Simulation summary

- Mg2Al2Te2S3 (P-3m1, No. 164): the RPA on the volume (on r²SCAN's orbitals) volume by the RPA 24.17 Å³ per atom